Simulation summary

crystal & space group & functional & colour CIELAB (L*) & colour CIELAB (a*) & colour CIELAB (b*) & colour CIELAB (C*) \\
\hline
InPtYb & #189 & r2SCAN meta-GGA & 78 & 2 & 7 & 8 \\
Ag$_{12}$O$_{7}$Te & #148 & r2SCAN meta-GGA & 61 & -2 & 0.00 & 2 \\